{"compound": "perovskite LiEuH₃", "system": "valence: 2", "method": "GGA-PBEsol", "4f Hubbard parameter U (cDFT, constrained occupations) [eV]": 6.10}